DFT results

We ran LAK on r2SCAN geometries on an O atom (bonded to 2 Ga and 1 Zn at 1.83 to 1.97 Å) in a-InGaZnO4 obtained at a quenching rate of 270 K ps⁻¹ (pristine, quenched model 7) (remark: such values missed their lab check; a learned potential made the glass) and found that its C_Q (e²qQ/h) of ¹⁷O is 4.30 MHz.